Computed values

Crystal	Symmetry	Case	Method	Remark	Mean electron effective mass [electron masses]
Bi2Te2Se	-	two-dimensional (2D) nanosheet	PBE+D3	-	0.09
CdHgZnTe3	Imm2	+3% biaxial strain in the (001) plane, other dimensions held	GLLB-SC	-	0.03
GeZrO3	I4/m, No. 87	-	r²SCAN+rVV10	-	0.45
Cd3MgS2Se2	P3m1, No. 156	-	SCAN	-	0.16
ZrGe2O6	C222, No. 21	-	PBE	doubtful	0.95
Pb5S3Te2	I-4m2	-	LDA	doubtful	0.61
cadmium mercury sulfide (CdHgS2)	Cm, No. 8	uniaxial [100] strain of +0.5%	AM05	-	0.06
barium calcium zirconium oxide (BaCaZr2O6)	Cmmm, No. 65	-	r2SCAN	-	0.54